Computed values

crystal; symmetry; system; functional; remark; result
MnNiIr2; I-4m2; -; DFT (r2SCAN); -; E_f -0.19 eV atom⁻¹
α-Ga4GeO8; #12; -; r²SCAN + SOC; -; "magnitude of the valence-band spin splitting 0.00 meV; valence-band spin-splitting strength αv 0.00 eV Å; conduction-band spin splitting Δc 0.00 meV; spin-splitting parameter α of the conduction band 0.00 eV Å"
WCrP2; #44; -; DFT (r2SCAN); -; "N(EF) including spin-orbit coupling 0.29 per eV per atom; cohesive energy per atom with spin-orbit coupling (SOC) 4.87 eV atom⁻¹"
CuInZrSe3; #63; -; DFT (r2SCAN); -; "electron density-of-states effective mass 1.1 m0; Nc at room temperature 2.7e+19 cm⁻³; energy of the next conduction band above the lowest one 0.00 eV; mh* 0.38 m0; DOS effective mass m*_DOS (holes) 0.41 m0; valence band effective density of states Nv at room temperature 6.6e+18 cm⁻³"
Li2IrIn; F-43m; 193Ir Mössbauer spectrum; DFT (r2SCAN); -; "δ(Ir) relative to metallic Ir 0.21 mm/s; quadrupolar splitting for Ir 0.00 mm/s"
Na6PdF8; #225; -; DFT (r2SCAN); -; effective mass of electrons 9.50 m0
Cs2CaCe2Se6; #12; -; r²SCAN+rVV10; -; energy separation between the two highest valence bands 0.00 eV
Mo6Cr7; R-3m; -; DFT (r2SCAN); -; "11 component of the elastic stiffness tensor in Voigt notation 390 GPa; 12 component of the elastic stiffness tensor in Voigt notation 242 GPa; 13 component of the elastic stiffness tensor in Voigt notation 187 GPa; 33 component of the elastic stiffness tensor in Voigt notation 435 GPa; 44 component of the elastic stiffness tensor in Voigt notation 66.9 GPa; 14 component of the elastic stiffness tensor in Voigt notation 15.1 GPa"
ThP4O12; #2; -; DFT (r2SCAN); -; "mean Bader atomic volume of thorium 17.0 Å3; mean Bader atomic volume of phosphorus 2.8 Å3; mean Bader atomic volume of oxygen 16.2 Å3"
CsNa2Cl3·2H2O; #15; -; DFT (r2SCAN); -; energy separation between the two highest valence bands 0.10 eV
LaY2Zr; #160; -; DFT (r2SCAN); -; "Y–Zr nearest-neighbor distance 3.32 Å; nearest-neighbour spacing d(La–La) 3.54 Å"
VO(HPO4)·2H2O; #14; -; r²SCAN+U+rVV10; -; b-axis electron effective mass 1.3 m0
Ba4CaCu2O6(CO3); #38; -; r²SCAN shifted to the HSE06 gap; Its Cu is formally divalent, but has no moment here. Opposed spins weren't tried, and may lie lower and have a far wider gap, so this state and its values may be false; "RI at 589 nm (along a) 1.92; refractive index nb at 589 nm 2.03; nc(589 nm) 2.05"
Ca3PtGe3; #12; -; DFT (r2SCAN); -; "interband ε2 at 0.5 eV 20; interband ε2 at 0.75 eV 15; interband ε2 at 1 eV 15; interband ε2 at 1.25 eV 12; interband ε2 at 1.5 eV 11; interband ε2 at 2 eV 12"
RbCr2PaO8; #12; -; DFT (r2SCAN); -; "valence band effective density of states Nv at room temperature 1.4e+20 cm⁻³; splitting between the top valence band and the next same-spin band 0.12 eV; separation of the valence-band edges of the two spin channels 2.31 eV"
LaPt4Zn; P-6m2; -; DFT (r2SCAN); -; "Pt–Zn nearest-neighbor distance 2.65 Å; nearest-neighbour spacing d(Pt–Pt) 2.67 Å; La–Pt nearest-neighbor distance 3.15 Å"